Computed values

Calculations on a (0001) slab of Zn2Co3Ge2 (approximately 13 Å thick, indexed in the ordered unit cell, with Ag on the outermost Zn sites) with PBEsol yield a density of electronic states g(E) within roughly 0.2 eV on either side of the Fermi level of 0.803 states/eV per atom.

Calculations on a (11-20) slab of V2TiC2 (approximately 7 Å thick, indexed in the ordered unit cell, with Cr on the outermost Ti sites) with r2SCAN yield a density of electronic states g(E) within roughly 0.2 eV on either side of the Fermi level of 0.525 states/eV per atom, a spin polarisation in the vicinity of the Fermi level of 5.17 % and a maximum spin magnetic moment on a single atom of 2.162 μ_B.

With PBEsol, we obtain for a (100) slab of Al3Ti2 (film thickness ~8 Å, {110}-oriented with respect to the parent cubic axes, Si in place of the outermost Al) a density of electronic states g(E) within roughly 0.2 eV on either side of the Fermi level of 0.859 states/eV per atom.

Calculations on a (100) slab of Tc2P3 (roughly 10 Å in thickness, outermost P sites occupied by As) with r2SCAN yield a density of electronic states g(E) within roughly 0.2 eV on either side of the Fermi level of 0.591 states/eV per atom.

With PBEsol, we obtain for a (010) slab of AgPd5Ca6 (film thickness ~15 Å, {110}-oriented with respect to the parent cubic axes) (remark: doubtful) a density of electronic states g(E) within roughly 0.2 eV on either side of the Fermi level of 0.337 states/eV per atom.

Calculations on a (100) slab of SnInAu2 (thickness ≈ 8 Å, indexed as {11-20} in the underlying hexagonal cell, Ag substituted for the outermost In) with r2SCAN yield a density of electronic states g(E) within roughly 0.2 eV on either side of the Fermi level of 0.350 states/eV per atom.

Calculations on an In4CuAu(101) slab (space group P4/mmm) (film 14.8 angstroms in thickness) with EV93 yield a density of electronic states g(E) within roughly 0.2 eV on either side of the Fermi level of 0.408 states/eV per atom.

Calculations on a FeTaB(10-10) slab (space group P-62m) (film 20.5 angstroms in thickness) with HSE06 (remark: doubtful: the cells may be in different spin or electronic states, so their differences needn't come from the stated change) yield a density of electronic states g(E) within roughly 0.2 eV on either side of the Fermi level of 0.427 states/eV per atom.

Calculations on Nb2W (space group I4/mmm) with HSE03 yield a density of electronic states g(E) within roughly 0.2 eV on either side of the Fermi level of 0.887 states/eV per atom and a ⟨v_F⟩ of 5.726 10⁵ m/s.

With HSE06, we obtain for a (100) slab of Ni2Co3Fe2 (approximately 8 Å thick, indexed in the ordered unit cell, with Mn on the outermost Fe sites) a density of electronic states g(E) within roughly 0.2 eV on either side of the Fermi level of 0.285 states/eV per atom, a spin polarisation in the vicinity of the Fermi level of -1.17 % and a maximum spin magnetic moment on a single atom of 4.187 μ_B.

With AM05, we obtain for a (101) slab of Ga2CuTe4 (~10 Å thick, indexed on the ordered crystal's axes) a density of electronic states g(E) within roughly 0.2 eV on either side of the Fermi level of 0.552 states/eV per atom.

With MS-PBEl, we obtain for the (0001) surface of Pd3In (space group P63/mmc) (11.3 Å film) (remark: doubtful) a density of electronic states g(E) within roughly 0.2 eV on either side of the Fermi level of 0.787 states/eV per atom.

Calculations on a Pd2Co3Fe5(101) slab (space group P4/mmm) (film 10.8 angstroms in thickness) with HSE06 yield a density of electronic states g(E) within roughly 0.2 eV on either side of the Fermi level of 0.243 states/eV per atom, a spin polarisation in the vicinity of the Fermi level of -13.17 % and a maximum spin magnetic moment on a single atom of 3.456 μ_B.

Calculations on an Au2CaSi2(100) slab (space group I4/mmm) (film 10.8 angstroms in thickness) with r2SCAN yield a density of electronic states g(E) within roughly 0.2 eV on either side of the Fermi level of 0.366 states/eV per atom.

Calculations on an Ag3Mg4(100) slab (space group I4/mmm) (film 6.6 angstroms in thickness) with r2SCAN yield a density of electronic states g(E) within roughly 0.2 eV on either side of the Fermi level of 0.257 states/eV per atom.

With SOGGA, we obtain for a (100) film of MgAgCu2 (about 10 Å thick ({110} on the underlying tetragonal axes)) a density of electronic states g(E) within roughly 0.2 eV on either side of the Fermi level of 0.428 states/eV per atom.

Calculations on a Zn3Pd2Ti(110) slab (space group P4mm) (film 4.5 angstroms in thickness) with r2SCAN yield a density of electronic states g(E) within roughly 0.2 eV on either side of the Fermi level of 0.502 states/eV per atom and a maximum spin magnetic moment on a single atom of 0.791 μ_B.

With PBEsol, we obtain for the (001) surface of Ta3Au2 (space group I4/mmm) (7.6 Å film) a density of electronic states g(E) within roughly 0.2 eV on either side of the Fermi level of 0.973 states/eV per atom.

Calculations on a (100) slab of CoBaSi2 (approximately 10 Å thick, indexed in the ordered unit cell, with Sr on the outermost Ba sites) with HSE06 yield a density of electronic states g(E) within roughly 0.2 eV on either side of the Fermi level of 0.425 states/eV per atom.

With WC, we obtain for MoSc6As2 (space group P-62m) a density of electronic states g(E) within roughly 0.2 eV on either side of the Fermi level of 0.727 states/eV per atom.

With HSE12, we obtain for a (110) film of LaNi3Zn2 (about 12 Å thick (on the ordered crystal's own axes), with Cu for the outermost Ni) a density of electronic states g(E) within roughly 0.2 eV on either side of the Fermi level of 0.244 states/eV per atom.

Calculations on a 2D form of Nb2TiSnS8 (space group Cm) (2 monolayers) with LDA yield a density of electronic states g(E) within roughly 0.2 eV on either side of the Fermi level of 0.421 states/eV per atom.

With HISS+SOC, we obtain for Bi4Ni (space group P4/nbm) a density of electronic states g(E) within roughly 0.2 eV on either side of the Fermi level of 0.411 states/eV per atom.

Calculations on a SnPdAuAg(11-20) slab (space group P3m1) (film 7.7 angstroms in thickness) with PBEsol yield a density of electronic states g(E) within roughly 0.2 eV on either side of the Fermi level of 0.341 states/eV per atom.